Computed values

GeRu₂SiZr in Pmmn ((2,2) superlattice) was studied in PBEsol, where its incompressibility equals 189 GPa.